DFT results

According to transition-state theory on rev-vdW-DF2//r2SCAN+rVV10, the reaction Si-H* + Hf(MeCp)2Me(OMe) → Si-Hf(MeCp)2Me* + MeOH (Hf(MeCp)2Me(OMe) = methoxo(methyl)bis(methylcyclopentadienyl)hafnium) on dimerized Si(100)-(2×1) surface saturated with one H atom per dimer atom (10 Pa gas pressure, 1.18 nm² cell) (remark: this method missed its lab check on sticking probabilities; a lower path may exist; the saddle may be that of another motion; with estimated vibrations) has a log10 of the site-normalized net reaction rate in s⁻¹ at 150 °C, with competing channels neglected of -13.8, a log10 of the site-normalized net reaction rate in s⁻¹ at 250 °C, with competing channels neglected of -11.8, a log10 of the site-normalized net reaction rate in s⁻¹ at 350 °C, with competing channels neglected of -10.4 and a log10 of the site-normalized net reaction rate in s⁻¹ at 450 °C, with competing channels neglected of -9.4.
At the r2SCAN level, an In atom (bonded to 5 O; 2.76 Å from the defect) at interstitial H (charge -1; as a hydroxyl; nearest metals Zn at 2.3 Å, Zn at 2.5 Å, In at 2.8 Å, In at 2.8 Å and Zn at 2.9 Å) in amorphous In-Ga-Zn oxide (In:Ga:Zn = 3:1:2) (remark: such values missed their lab check, which had only other elements; a learned potential made the glass; it may ionize in a larger cell; metals trap two of the electrons, and in HSE06 such forms are almost never as stable as charge +1) shows a C_Q(¹¹⁵In) of 181 MHz and an EFG asymmetry parameter η of 0.76.
According to PBEsol, the polar Pca2₁ phase of ZrO2 with 6.25 cat.% Sc and compensating vacancies on 1.56% of O sites (Zr30Sc2O63 SQS (one configuration), (111) film, in-plane strain +1% biaxial, single domain, long axis labelled 1, polarization axis labelled 3 with its sense taken from the fluorite parent) (remark: not checked against measurements) has a piezoelectric strain coefficient d33,f of a clamped thin film, normal to the film plane of -0.35 pm/V.
According to CCSD(T)//PBE0-D3(BJ), the gas-phase reaction AlH2(iPr) → AlH2 + iPr (remark: not checked against measurements) has a bond dissociation enthalpy (BDE) at 298 K of 299.2 kJ mol⁻¹.
According to r2SCAN+rVV10, the polar Pca2₁ phase of Hf0.5Zr0.5O2 with 6.25 cat.% Al and compensating vacancies on 1.56% of O sites (stress-free boundary conditions, one quasirandom Hf15Zr15Al2O63 simulation cell, whole-cell polarization switching that swaps polar and spacer layers) (remark: not checked against measurements) has a ΔEsw (switching barrier) of 43.1 meV per formula unit, an energy of the polarization-reversed state with respect to the starting state, for a fixed dopant arrangement of 24.4 meV per formula unit and a ½ΔP on switching, c-axis component of 43.2 μC/cm².
According to r2SCAN+rVV10, the reaction WF6 → WF5* + F* (with further changes of bonds) on non-crystalline RuO2 skin on Ru(0001) carrying 3.8 OH groups per nm² (native oxide of ruthenium, modelled) (A = 1.57 nm² per cell) (remark: not checked against measurements; one patch of a glass that a learned potential made; other bonds change too) has a reaction energy from the separated reactants to the adsorbed products, with the surface annealed of -1.54 eV.
At the LAK on r2SCAN geometries level, an In atom (bonded to 5 O at 2.07 to 2.19 Å) in amorphous 4:2:3 indium-gallium-zinc oxide (no defects, quench #5) (remark: such values missed their lab check, which had only other elements; a learned potential made the glass) shows a C_Q(¹¹⁵In) of 101 MHz.
According to r2SCAN, Be-Ge co-doped wurtzite AlN with 16.7% Be and 16.7% Ge on the cation sites (cell and ions relaxed to zero stress, single Al32Be8Ge8N48 SQS cell) (remark: not checked against measurements) has a lattice parameter a of 3.070 angstrom and a unit-cell dimension along the c axis of 4.942 angstrom.
According to LAK on r2SCAN geometries, an O atom (bonded to 1 Ga and 3 Zn at 1.88 to 2.20 Å) in amorphous 2:1:1 indium-gallium-zinc oxide (no defects, quench #4) (remark: such values missed their lab check; a learned potential made the glass) has a C_Q(¹⁷O) of 3.18 MHz.
At the r2SCAN+rVV10 level, O2 adsorbed on α-cristobalite SiO2(101) with 4.9 Si-CH3 per nm² (coverage 0.61 per nm², reacted: CH3O2 (with CH3 from the surface, on Si)) (remark: not checked against measurements; other products may be lower) shows a reactive adsorption energy from the gas (negative if exothermic) of -1.64 eV.
At the optB88-vdW//r2SCAN+rVV10 level, the reaction [C5H7O2]* + Mo(CO)6 → [C5H7O2]Mo(CO)5* + CO at a full inhibitor layer of acetylacetone (enol) (bound by Hacac + OH* → C5H7O2* + H2O; 3.6 per nm²) on amorphous Al2O3 surface with an OH density of 7.2 nm⁻² (A = 1.11 nm² per cell) (remark: not checked against measurements; one patch of a glass that a learned potential made; the slab has a lower form) shows a ΔE‡ relative to the separated reactants of 0.51 eV, an activation energy from the adsorbed state of 1.18 eV, a reaction energy to the adsorbed products, relative to the separated reactants of 0.23 eV and an overall energy change of reaction from isolated reactants to isolated products of 0.25 eV.
According to HSE06-D3(BJ)//r2SCAN+rVV10, the reaction O-H* + WF6 → O-WF5* + HF (first ligand exchange) on hydroxylated ZnO (wurtzite) (0001), 5.6 bridging OH/nm^2 (A = 1.08 nm² per surface cell) (remark: r2SCAN+rVV10 missed its lab check on barriers; a higher saddle may lie on the way; a more strongly bound state lies off this path; other bonds change too; the polar slab has an unscreened field) has an activation barrier relative to the adsorbed state of 1.69 eV.
At the HSE06 on r2SCAN geometries level, an O atom (bonded to 2 Ga and 2 Zn; 3.79 Å from the defect) at an O vacancy holding two H (charge +2; as one H on metal and a hydroxyl; the missing O was bonded to 2 In, 1 Ga and 1 Zn; nearest metals Ga at 1.7 Å, In at 2.2 Å, Zn at 2.6 Å, In at 2.7 Å and Ga at 3.7 Å) in amorphous 1:3:2 indium-gallium-zinc oxide (remark: such values missed their lab check; a learned potential made the glass) shows a C_Q(¹⁷O) of 2.89 MHz.
At the r2SCAN-D4//ωB97X-D3(BJ) level, the gas-phase EI fragmentation pathway Mo(CO)3(PF3) + e⁻ → [Mo(CO)3]⁺ + PF3 + 2e⁻ (remark: not checked against measurements) shows a thermochemical threshold at 0 K of 9.68 eV.
At the r2SCAN+rVV10 level, monoclinic (P21/c) HfO2 with Al on 6.25% of the cation sites and compensating vacancies on 1.56% of the O sites (clamped to the polar phase's (111) plane at -2% biaxial strain, in its own lowest orientation, one quasi-random Hf30Al2O63 cell) (remark: the monoclinic phase is strongly distorted) shows a volume per cation of 33.80 Å³ and a mean of the two in-plane normal stresses (positive in tension) of -3.1 GPa.
At the ωB97M-V//ωB97X-D3(BJ) level, the gas-phase dissociation Sb(OH)⁻ → Sb + OH⁻ (remark: not checked against measurements) shows a fragmentation energy at 0 K of 2.44 eV.